DFT results

TaNb2VO10 (space group Pm) (at 4.5 GPa) was studied in r2SCAN, where its longest distance from Ta to its first shell of neighbours equals 2.159 Å and its change in volume equals -7.328 %.